Simulation summary

With HSE06 hybrid DFT, we obtain for the intermetallic Ni₈Al (001) surface in I4/mmm (7.0 Å film) (remark: doubtful: the cells may be in different spin or electronic states, so their differences needn't come from the stated change) an E_vac − EF of 4.28 eV. With PET-MAD-S 1.6 (machine-learned potential), we obtain for AgBiF4 in P4/mmm a formation enthalpy of -2.15 eV per atom. Calculations on the ordered In₀.₅Al₀.₅Se (010) surface in Cc (4.3 Å film) with HSE06 hybrid DFT yield an E_vac − E_CBM of 3.18 eV. Calculations on the intermetallic LaIrAl₂ (112̄0) surface in R3m (10.9 Å film) with HSE06 hybrid DFT (remark: doubtful: it includes the strain energy of another functional's geometry) yield a surface energy σ of 1.31 J m⁻². Calculations on Sn substituting for Nb (6-fold site) in Nb3B2 in P4/mbm (1 in 18) with r2SCAN+SOC yield a D(E) averaged from about 0.4 eV below to about 0.4 eV above EF of 0.321 states/eV per atom. Calculations on a boron atom occupying a carbon lattice site (B_C) in α-CNb₂ in Pnma (1 in 8) with v2-sregTM yield a D(E) averaged from about 0.4 eV below to about 0.4 eV above EF of 0.573 states/eV per atom. Calculations on the neutral cesium vacancy (V_Cs) in cesium rubidium gold arsenide CsRb₂Au₃As₂ in R3̄m (32-atom cell, from the pure elements) with r2SCAN meta-GGA yield a defect formation enthalpy ΔHf of 2.19 eV. Calculations on the neutral gold vacancy (V_Au) (next to 2 Au and 6 Sn) in intermetallic Au₂InSn₃ in P6̄m2 (36-atom cell) with DFT (PBEsol) yield a D(E) averaged from about 0.4 eV below to about 0.4 eV above EF of 0.460 states/eV per atom.